Calculated properties

formula & case & functional & perpendicular kinetic energy E$_{⊥}$ of MoBr$_{2}$ at 244.53 fs [eV] & perpendicular kinetic energy E$_{⊥}$ of MoBr$_{2}$ at 328.53 fs [eV] \\
\hline
initially clean Mo(110) with 7.2 Br atoms added per nm² & recoil ejection of MoBr2 from the surface, MoBr$_{2}$ incl. shared ligands, outward surface-normal recoil of 9.642 eV (one trajectory), 10 Mo-Mo and 4 Br-Mo surface bonds, Mo 2.08 Å below the top atom, 0.84 nm² cell, 0 K & r2SCAN molecular dynamics & 0.54 & 0.38 \\